Compound; Symmetry; Method; Result
Ni3Se8; R-3, #148; r²SCAN; "Ni 3d orbital occupancy per atom 8.6; centre of gravity of the occupied Ni 3d states with respect to the Fermi energy -2.64 eV; Se 4p orbital occupancy per atom 4.3; centre of gravity of the occupied Se 4p states with respect to the Fermi energy -3.74 eV"
La3Pt2Au3; Cmcm, #63; r²SCAN; "La 5d orbital occupancy per atom 2.1; centre of gravity of the occupied La 5d states with respect to the Fermi energy -2.83 eV; La 4f orbital occupancy per atom 0.2; centre of gravity of the occupied La 4f states with respect to the Fermi energy -2.56 eV; Pt 5d orbital occupancy per atom 9.0; centre of gravity of the occupied Pt 5d states with respect to the Fermi energy -3.09 eV"